First-principles data

rSCAN run on orthorhombic GaAl₄As₅ (space group Imm2, #44), (010) surface plane, 10.1 Å film (remark: doubtful: it includes the strain energy of another functional's geometry) finished: surface energy = 0.85 J/m2
r²SCAN run on Co2CuAl (space group C2/c), (001) surface, 6.2 Å film finished: calculated band gap = 0.00 eV
PBEsol+D3(BJ) run on In5GaN6 (space group P3m1), neutral N vacancy (site 6 of 6), 36-atom cell, from the pure elements (remark: doubtful: it includes the strain energy of another functional's geometry) finished: formation energy = 1.76 eV
PBEsol run on rock-salt RbH finished: static dielectric constant = 8.4